Within HSE06, BeTe3Zn2 (space group Imm2) is found to have a cell parameter a of 4.214 Å, a unit-cell parameter b of 12.65 Å, a lattice constant c of 5.994 Å, a volumetric mass density of 5.433 g/cm³, a mean nearest-neighbour distance of 2.516 Å and a shortest nearest-neighbor distance of 2.439 Å.
Ga substituting for Si (site 4 of 7) in GeSi7C7Sn (space group P3m1) (1 in 21) was studied in r2SCAN, where its cell parameter a equals 3.213 Å, its lattice constant c equals 21.68 Å, its average distance from the dopant site to its 3 nearest neighbors equals 2.049 Å and its lattice volume change on a per-atom basis equals 0.773 %.
Within r2SCAN, a zinc substitutional on indium (4-fold site) in TlSe-type InTe (sublattice concentration 1/16) is found to have a cell parameter a of 8.468 Å, a lattice constant c of 7.190 Å, an average distance from the dopant site to its 4 nearest neighbors of 2.718 Å and a lattice volume change on a per-atom basis of -2.993 %.
Within r2SCAN, Cd substituting for In in Ca2Au3InAl4 (space group P-4m2) (1 in 4) is found to have a cell parameter a of 4.354 Å, a lattice constant c of 10.92 Å, an average distance from the dopant site to its 4 nearest neighbors of 2.668 Å and a lattice volume change on a per-atom basis of -0.246 %.
Br3Pd (space group C2/m) was studied in r2SCAN+D3(BJ), where its cell parameter a equals 6.501 Å, its unit-cell parameter b equals 11.25 Å, its lattice constant c equals 6.028 Å, its volumetric mass density equals 5.427 g/cm³, its mean nearest-neighbour distance equals 2.523 Å and its β angle of the conventional unit cell equals 106.0 degrees.
A chlorine substitutional on selenium in HfS2Se2Ta (space group P-3m1) (sublattice concentration 1/8) was studied in r2SCAN+D3(BJ), where its cell parameter a equals 3.570 Å, its lattice constant c equals 12.18 Å, its average distance from the dopant site to its 3 nearest neighbors equals 2.713 Å and its lattice volume change on a per-atom basis equals 1.010 %.
Au11PtZn4 (space group R3m) was studied in r2SCAN, where its cell parameter a equals 5.856 Å and its lattice constant c equals 26.83 Å.
Within r2SCAN+D3(BJ), Bi substituting for Te (site 2 of 2) in Ga8Te2Se5S (space group P1) (1 in 4) is found to have a cell parameter a of 3.801 Å, a unit-cell parameter b of 6.556 Å, a lattice constant c of 16.86 Å, an average distance from the dopant site to its 3 nearest neighbors of 2.712 Å and a lattice volume change on a per-atom basis of -0.272 %.
HfO5W (space group P1) was studied in r2SCAN, where its cell parameter a equals 3.856 Å, its unit-cell parameter b equals 3.857 Å, its lattice constant c equals 6.537 Å, its volumetric mass density equals 7.642 g/cm³, its mean nearest-neighbour distance equals 1.879 Å and its mean nearest-neighbour (NN) separation for hafnium equals 1.969 Å.
SC16 GaAs (space group Pa-3) was studied in r2SCAN, where its cell parameter a equals 6.962 Å.
A cadmium substitutional on zinc in chalcopyrite GeSb2Zn (sublattice concentration 1/8) was studied in r2SCAN, where its cell parameter a equals 6.161 Å, its lattice constant c equals 12.16 Å, its average distance from the dopant site to its 4 nearest neighbors equals 2.763 Å and its lattice volume change on a per-atom basis equals 1.348 %.
Cu3Sr (space group R-3m) was studied in r2SCAN, where its cell parameter a equals 4.179 Å and its lattice constant c equals 15.71 Å.